{"formula": "BaIn2O4", "sg": "P21/m", "case": "-0.8% biaxial strain in the (100) plane", "xc": "PBEsol", "me* [m_0]": 0.32}
{"formula": "AgAl6CoCu2", "sg": "P3m1", "xc": "PBEsol", "formation energy per atom [eV atom⁻¹]": -0.3}
{"formula": "FeHf3Rh2", "sg": "P4/mmm", "xc": "optB86b-vdW", "V/N [Å^3/atom]": 16}
{"formula": "Ge3MnS4", "sg": "Pmmm", "xc": "MS2", "remark": "not the ground state", "total magnetic moment per atom [Bohr magnetons per atom]": 0.6}